Calculated properties

Crystal	System	Method	Remark	Zn 1s XPS binding energy shift (initial-state approximation) referenced to the mean of all Zn sites in the defect-free film [eV]	Initial-state Zn 1s core-level binding energy shift relative to the same atom in the defect-free structure [eV]
InGaZnO4 quenched into the amorphous state at 3 K ps⁻¹	Zn atom (bonded to 4 O; to 5 O without the defect; 3.56 Å from the defect) at an O vacancy holding two H (charge +2; as one H on metal and a hydroxyl; the missing O was bonded to 2 In and 1 Ga; nearest metals Ga at 1.9 Å, In at 2.0 Å, In at 2.3 Å, Ga at 3.3 Å and Zn at 3.6 Å)	r²SCAN	not checked against measurements; a learned potential made the glass; without the cell's charged background, about 0.2 eV higher per unit of positive charge; with the core hole its sign may differ	0.60	0.21